DFT results

crystal, system, theory, remark, V(r = 0.125 Å) [eV], V(r = 0.15 Å) [eV], V(r = 0.2 Å) [eV], V(r = 0.25 Å) [eV], V(r = 0.3 Å) [eV], V(r = 0.35 Å) [eV]
neutral N atom interacting with a neutral Fe atom in vacuum, "pair energy minus the sum of the isolated-atom energies, lowest state found", scalar-relativistic PBE0, not checked against measurements, 8952.0, 6507.6, 3712.4, 2286.2, 1503.4, 1042.6